Calculations on interstitial C near the interface of nitrided SiO2 on the polar faces of 4H-SiC (1.8 Å into the amorphous SiO2 from interface 1, the Si face, (0001), of 4H-SiC against nitrided SiO2, bonded to 1 C + 1 H at charge +2, bonded to 1 C + 2 Si at charge -2) with TASK (remark: one site in one model; a metastable level in HSE06; the defect moves or rebonds away from this site; the same calculation in HSE06 missed its lab check) yield a thermodynamic charge-state transition energy (+1/0) measured from the valence band top of 4H-SiC of 0.14 eV.